First-principles data

ZrMnSi2 in Pbam / r2SCAN / density of states at the Fermi energy 0.34 per eV per atom
BaNpVO₆ in P312, No. 149 / r2SCAN shifted to the HSE06 gap / index of refraction at 589 nm for light polarized perpendicular to the c-axis 2.46 / c-axis refractive index at 589 nm 1.99